Computed values

1. Fe6Al3InSi6 (P1): HSE mean separation ⟨d⟩ between indium and its 13 closest neighbors 2.782 Å